DFT results

| Crystal | Space group | Case | Theory | Result |
|---|---|---|---|---|
| layered hexagonal MgMoN<sub>2</sub> | - | (0001) biaxial strain, ε<sub>∥</sub> = +3%, ε<sub>⊥</sub> = 0 | DFT-r2SCAN | direction-averaged hole mass m<sub>h</sub> (harmonic mean) 0.399 m0 |
| rhombohedral O<sub>6</sub>TeW | R-3 | - | GW (G0W0 from PBE) | onset energy of strong light absorption (abs. coeff. 10/μm) 4.132 eV; optical reflectivity at a wavelength of 589 nm 15.80 %; RI at 589 nm 2.319; extinction coefficient k at 589 nm 0.000; RI at 193 nm 1.617; extinction coefficient k at 193 nm 1.168 |